When the reaction CH3N(CH3)CH2CH2NCH3* → CH3N(CH3)CH2CH2NCH2* + H* on Al-terminated NiAl(100) is calculated with rev-vdW-DF2 (remark: the barrier may be too low, as DFT didn't follow the whole path), the length of the breaking C-H bond in the transition state is 1.91 Å, the ν_imag of the transition state (magnitude, slab frozen) is 286 cm^-1, the Bader charge on the adsorbate in the transition state (net) is -1.16 e and the zero-point energy correction to the forward activation energy is -0.17 eV.